{"compound": "monoclinic AgBeF3", "space_group": "C2/c", "method": "DFT (r2SCAN)", "number of 4d electrons per silver atom in filled states": 9.9, "Ag 4d-band center vs. VBM (occupied states) [eV]": -0.72, "number of 2p electrons per fluorine atom in filled states": 5.6, "F 2p-band center vs. VBM (occupied states) [eV]": -4.15}
{"compound": "monoclinic C14H16N2O6S2", "space_group": "P21/c", "method": "r2SCAN+rVV10", "number of 2p electrons per carbon atom in filled states": 2.6, "C 2p-band center vs. VBM (occupied states) [eV]": -5.12, "number of 1s electrons per hydrogen atom in filled states": 0.6, "H 1s-band center vs. VBM (occupied states) [eV]": -5.43, "number of 2p electrons per oxygen atom in filled states": 4.7, "O 2p-band center vs. VBM (occupied states) [eV]": -3.19}
{"compound": "orthorhombic MgNiB4", "space_group": "Pbam", "method": "DFT (r2SCAN)", "number of 3d electrons per nickel atom in filled states": 8.6, "nickel 3d band centre (filled states only, Fermi level at zero) [eV]": -3.18, "number of 2p electrons per boron atom in filled states": 2.8, "boron 2p band centre (filled states only, Fermi level at zero) [eV]": -4.88}
{"compound": "tetragonal Cu15InAl4", "space_group": "P4/mmm", "method": "DFT (r2SCAN)", "number of 3d electrons per copper atom in filled states": 9.7, "copper 3d band centre (filled states only, Fermi level at zero) [eV]": -3.46, "number of 5s electrons per indium atom in filled states": 1.3, "indium 5s band centre (filled states only, Fermi level at zero) [eV]": -6.59, "number of 5p electrons per indium atom in filled states": 2.7, "indium 5p band centre (filled states only, Fermi level at zero) [eV]": -4.00}
{"compound": "rhombohedral Y3Pd2Zn7", "space_group": "R-3m", "method": "DFT (r2SCAN)", "number of 4d electrons per yttrium atom in filled states": 2.5, "yttrium 4d band centre (filled states only, Fermi level at zero) [eV]": -2.00, "number of 4d electrons per palladium atom in filled states": 9.5, "palladium 4d band centre (filled states only, Fermi level at zero) [eV]": -3.10, "number of 3d electrons per zinc atom in filled states": 10, "zinc 3d band centre (filled states only, Fermi level at zero) [eV]": -7.37}
{"compound": "MnPd2Pt9", "space_group": "P4/mmm", "method": "DFT (r2SCAN)", "number of 3d electrons per manganese atom in filled states": 5.5, "manganese 3d band centre (filled states only, Fermi level at zero) [eV]": -2.82, "number of 4d electrons per palladium atom in filled states": 9.3, "palladium 4d band centre (filled states only, Fermi level at zero) [eV]": -2.77, "number of 5d electrons per platinum atom in filled states": 8.9, "platinum 5d band centre (filled states only, Fermi level at zero) [eV]": -3.35}
{"compound": "tetragonal CaPt3P", "space_group": "P4/nmm", "method": "DFT (r2SCAN)", "number of 5d electrons per platinum atom in filled states": 9.0, "platinum 5d band centre (filled states only, Fermi level at zero) [eV]": -3.58, "number of 3p electrons per phosphorus atom in filled states": 3.7, "phosphorus 3p band centre (filled states only, Fermi level at zero) [eV]": -5.50}
{"compound": "La2NiPd3Sn4", "space_group": "P-4m2", "method": "DFT (r2SCAN)", "number of 4d electrons per palladium atom in filled states": 9.3, "palladium 4d band centre (filled states only, Fermi level at zero) [eV]": -3.48, "number of 5s electrons per tin atom in filled states": 1.4, "tin 5s band centre (filled states only, Fermi level at zero) [eV]": -7.69, "number of 5p electrons per tin atom in filled states": 2.8, "tin 5p band centre (filled states only, Fermi level at zero) [eV]": -2.86}
{"compound": "CsCdBr3", "space_group": "P63/mmc", "method": "r2SCAN+rVV10", "number of 5p electrons per cesium atom in filled states": 6.0, "Cs 5p-band center vs. VBM (occupied states) [eV]": -6.73, "number of 4d electrons per cadmium atom in filled states": 10, "Cd 4d-band center vs. VBM (occupied states) [eV]": -7.17, "number of 4p electrons per bromine atom in filled states": 5.7, "Br 4p-band center vs. VBM (occupied states) [eV]": -1.29}
{"compound": "Y2AuIn", "space_group": "Fm-3m", "method": "DFT (r2SCAN)", "number of 4d electrons per yttrium atom in filled states": 2.0, "yttrium 4d band centre (filled states only, Fermi level at zero) [eV]": -2.39, "number of 5d electrons per gold atom in filled states": 9.6, "gold 5d band centre (filled states only, Fermi level at zero) [eV]": -4.81, "number of 5s electrons per indium atom in filled states": 1.2, "indium 5s band centre (filled states only, Fermi level at zero) [eV]": -5.88}
{"compound": "orthorhombic Cs3CrS3", "space_group": "Cmce", "method": "r2SCAN+rVV10", "number of 5p electrons per cesium atom in filled states": 6.0, "Cs 5p-band center vs. VBM (occupied states) [eV]": -9.29, "number of 3d electrons per chromium atom in filled states": 4.7, "Cr 3d-band center vs. VBM (occupied states) [eV]": -2.47, "number of 3p electrons per sulfur atom in filled states": 5.1, "S 3p-band center vs. VBM (occupied states) [eV]": -2.61}
{"compound": "trigonal BaRhRuO6", "space_group": "P312", "method": "DFT (r2SCAN)", "number of 2p electrons per oxygen atom in filled states": 4.9, "O 2p-band center vs. VBM (occupied states) [eV]": -3.68}